Calculated properties

Q: What does PET-OMAD-S+D3(BJ) (machine-learned potential) give for Li2TlGaTe4 (space group I-4)?
A: The C44 is 14.63 GPa, the Poisson's ratio (Voigt–Reuss–Hill average) is 0.345, the isotropic aggregate VP is 2.833 km/s, the aggregate shear-wave velocity VS is 1.377 km/s and the Debye temperature derived from elastic moduli is 148.8 K.

Task: estimate the SevenNet-0 (machine-learned potential) result for tetragonal InCu2O4 (space group I41/a).
Answer: C44 37.12 GPa, Poisson's ratio (Voigt–Reuss–Hill average) 0.350, isotropic aggregate VP 5.451 km/s, aggregate shear-wave velocity VS 2.616 km/s and Debye temperature derived from elastic moduli 397.2 K

Task: estimate the PET-OMat-S (machine-learned potential) result for SrHfP2O8 (space group P-3m1).
Answer: C44 44.82 GPa, Poisson's ratio (Voigt–Reuss–Hill average) 0.261, isotropic aggregate VP 5.323 km/s, aggregate shear-wave velocity VS 3.027 km/s and Debye temperature derived from elastic moduli 411.9 K

Task: estimate the SevenNet-0 (machine-learned potential) result for hexagonal Al6Zn2Co (space group P-62m) (remark: doubtful: it relaxed to a cell whose proportions differ from the given one's by over 8%).
Answer: C44 0.30 GPa and Poisson's ratio (Voigt–Reuss–Hill average) 0.478

Task: estimate the DFT-PBEsol result for cubic CuLi2As (space group F-43m).
Answer: C44 75.37 GPa, Poisson's ratio (Voigt–Reuss–Hill average) 0.230, isotropic aggregate VP 5.139 km/s, aggregate shear-wave velocity VS 3.042 km/s and Debye temperature derived from elastic moduli 428.0 K

Task: estimate the N12 result for tetragonal PbOsBe (space group I4mm).
Answer: C44 75.74 GPa, Poisson's ratio (Voigt–Reuss–Hill average) 0.244, isotropic aggregate VP 4.217 km/s, aggregate shear-wave velocity VS 2.455 km/s and Debye temperature derived from elastic moduli 324.8 K

Q: What does PET-OMat-S (machine-learned potential) give for YPd2ZnGa2 (space group P-3m1)?
A: The C44 is 36.11 GPa, the Poisson's ratio (Voigt–Reuss–Hill average) is 0.365, the isotropic aggregate VP is 4.128 km/s, the aggregate shear-wave velocity VS is 1.902 km/s and the Debye temperature derived from elastic moduli is 243.8 K.

Q: What does SevenNet-0 (machine-learned potential) give for tetragonal CdRb2F2Br2 (space group I4/mmm)?
A: The C44 is 2.48 GPa, the Poisson's ratio (Voigt–Reuss–Hill average) is 0.320, the isotropic aggregate VP is 2.501 km/s, the aggregate shear-wave velocity VS is 1.286 km/s and the Debye temperature derived from elastic moduli is 142.4 K.

Q: What does MACE-MPA-0+D3(BJ) (machine-learned potential) give for tetragonal LuBa2O3Br (space group P4/nmm)?
A: The C44 is 24.14 GPa, the Poisson's ratio (Voigt–Reuss–Hill average) is 0.287, the isotropic aggregate VP is 3.993 km/s, the aggregate shear-wave velocity VS is 2.181 km/s and the Debye temperature derived from elastic moduli is 262.8 K.

Task: estimate the PET-MAD-S 1.6 (machine-learned potential) result for rhombohedral Au2Mo3Ti3 (space group R32).
Answer: C44 78.10 GPa, Poisson's ratio (Voigt–Reuss–Hill average) 0.313, isotropic aggregate VP 5.086 km/s, aggregate shear-wave velocity VS 2.655 km/s and Debye temperature derived from elastic moduli 351.8 K

Task: estimate the MACE-MPA-0 (machine-learned potential) result for Ti3VC2 (space group R-3m).
Answer: C44 34.66 GPa, Poisson's ratio (Voigt–Reuss–Hill average) 0.314, isotropic aggregate VP 6.835 km/s, aggregate shear-wave velocity VS 3.557 km/s and Debye temperature derived from elastic moduli 509.3 K

Task: estimate the SevenNet-l3i5 (machine-learned potential) result for rhombohedral BiLa6AsO12 (space group R-3).
Answer: C44 38.86 GPa, highest phonon frequency at q = 0 for the cell used in the calculation 476.8 cm-1, Poisson's ratio (Voigt–Reuss–Hill average) 0.347, isotropic aggregate VP 4.938 km/s, aggregate shear-wave velocity VS 2.387 km/s and Debye temperature derived from elastic moduli 307.8 K

Task: estimate the MACE-MPA-0 (machine-learned potential) result for trigonal ZnTiB (space group P-3m1).
Answer: C44 34.20 GPa, Poisson's ratio (Voigt–Reuss–Hill average) 0.295, isotropic aggregate VP 6.027 km/s, aggregate shear-wave velocity VS 3.251 km/s and Debye temperature derived from elastic moduli 464.1 K

Q: What does DFT-PBEsol give for trigonal Ti2CrSiC4 (space group P3m1)?
A: The C44 is 49.63 GPa, the largest atomic spin magnetic moment is 1.528 μ_B, the Poisson's ratio (Voigt–Reuss–Hill average) is 0.354, the isotropic aggregate VP is 8.154 km/s, the aggregate shear-wave velocity VS is 3.877 km/s and the Debye temperature derived from elastic moduli is 573.6 K.

Q: What does DFT-r2SCAN give for rhombohedral barium fluorogermanate (BaGeF6) (space group R-3)?
A: The C44 is 15.42 GPa.

Task: estimate the PET-MAD-S 1.6 (machine-learned potential) result for V2PdAsS4 (space group P-3m1).
Answer: C44 14.52 GPa, Poisson's ratio (Voigt–Reuss–Hill average) 0.326, isotropic aggregate VP 5.460 km/s, aggregate shear-wave velocity VS 2.774 km/s and Debye temperature derived from elastic moduli 362.6 K

Task: estimate the PET-OMat-S (machine-learned potential) result for tetragonal Cu3CaSi (space group I4mm).
Answer: C44 25.28 GPa, Poisson's ratio (Voigt–Reuss–Hill average) 0.383, isotropic aggregate VP 4.634 km/s, aggregate shear-wave velocity VS 2.021 km/s and Debye temperature derived from elastic moduli 266.6 K

Task: estimate the rigid-ion Morse (force field) result for trigonal ZrGe2O6 (space group P-31m).
Answer: C44 175.7 GPa, Poisson's ratio (Voigt–Reuss–Hill average) 0.262, isotropic aggregate VP 8.914 km/s, aggregate shear-wave velocity VS 5.062 km/s and Debye temperature derived from elastic moduli 766.5 K

Task: estimate the PET-OMat-S (machine-learned potential) result for rhombohedral TiBaP2 (space group R-3m).
Answer: C44 54.57 GPa, Poisson's ratio (Voigt–Reuss–Hill average) 0.264, isotropic aggregate VP 5.212 km/s, aggregate shear-wave velocity VS 2.950 km/s and Debye temperature derived from elastic moduli 343.5 K

Task: estimate the PET-MAD-S 1.6 (machine-learned potential) result for tetragonal YBaSe2F (space group P4/mmm).
Answer: C44 18.49 GPa, Poisson's ratio (Voigt–Reuss–Hill average) 0.266, isotropic aggregate VP 4.541 km/s, aggregate shear-wave velocity VS 2.566 km/s and Debye temperature derived from elastic moduli 282.0 K

Q: What does PET-OMat-S (machine-learned potential) give for BeHg2ZnTe4 (space group R3m)?
A: The C44 is 16.74 GPa, the Poisson's ratio (Voigt–Reuss–Hill average) is 0.305, the isotropic aggregate VP is 3.102 km/s, the aggregate shear-wave velocity VS is 1.644 km/s and the Debye temperature derived from elastic moduli is 173.5 K.

Q: What does HSE06+D3(BJ) give for trigonal PtSnTiSe6 (space group P3m1)?
A: The C44 is 20.03 GPa and the Poisson's ratio (Voigt–Reuss–Hill average) is 0.242.

Q: What does PET-OMAD-S (machine-learned potential) give for hexagonal close-packed elemental sodium?
A: The C44 is 2.73 GPa, the Poisson's ratio (Voigt–Reuss–Hill average) is 0.347, the isotropic aggregate VP is 3.341 km/s, the aggregate shear-wave velocity VS is 1.618 km/s and the Debye temperature derived from elastic moduli is 163.3 K.
Experimentally, Na (P63/mmc) has a Debye temperature of 159 K (hcp, calorimetric). Experimentally, Na (Im-3m) has a longitudinal speed of sound of 3310 m/s (293 K) and a transverse speed of sound of 1620 m/s (at 12 MHz). Experimentally, Na (bcc, Im-3m) has a Poisson's ratio of 0.315 (90 K).

Task: estimate the PET-OMat-S (machine-learned potential) result for LaGd2In3 (space group P4/mmm) (remark: doubtful: it relaxed to a cell whose proportions differ from the given one's by over 8%).
Answer: C44 39.91 GPa, Poisson's ratio (Voigt–Reuss–Hill average) 0.297, isotropic aggregate VP 3.246 km/s, aggregate shear-wave velocity VS 1.745 km/s and Debye temperature derived from elastic moduli 189.7 K